Q: What does r2SCAN meta-GGA give for BiFr3 [P63/mmc]?
A: The average DOS within approximately ±0.2 eV of the Fermi level is 0.573 states/eV per atom.

Task: estimate the r2SCAN meta-GGA result for Pd2TeSe6 [P-31m].
Answer: V/N 22.0 Å3/atom